Simulation summary

When a reconstructed hydroxylated tetragonal SrTiO3(001), SrO-terminated, with OH bridging two Sr and lattice OH, after adsorbing 1.7 HF per nm² (1.21 nm² slab cell) is calculated with r2SCAN+rVV10 (remark: from a provisional projection), the mean ICOHP of the intact back bonds to Sr, Ti before the modification (surface O bonded to 1 H of the added atoms) is -2.16 eV and the mean ICOHP of the intact back bonds to Sr, Ti after the modification (surface O bonded to 1 H of the added atoms) is -1.28 eV.